{"formula": "TaPt", "sg": "Cmcm", "xc": "r2SCAN+SOC", "cell volume per atom [Å3/atom]": 16.6}